Simulation summary

Compound; Space group; Method; Result
F6 Mg1 Os1; R-3; DFT (r2SCAN); site moments (Os) 1.03 μB
Co1 Cr2 Mn1; F-43m; DFT (r2SCAN); "site moments (Mn) 3.25 μB; site moments (Co) 1.25 μB"